optB88-vdW run on Mg4Sn3 (Immm) finished: cell volume per atom = 24 Å3/atom
DFT (PBEsol) run on Be2Hg2Se3Te (Cm) finished: cell volume per atom = 24 Å3/atom
HSE06+D3 run on trigonal ScBi3Sb2Te9 (P3m1), +0.5% uniaxial strain along [11-20] finished: cell volume per atom = 33 Å3/atom
PET-OMat-S (machine-learned potential) run on monoclinic Au8Zn2Al (C2/m), -3% biaxial strain in the (100) plane finished: cell volume per atom = 17 Å3/atom